Calculations on a (101̄2)-oriented surface of SnHgAgSr₂Sb in P3m1, No. 156 with r2SCAN+rVV10 yield a surface energy σ of 0.8 J/m².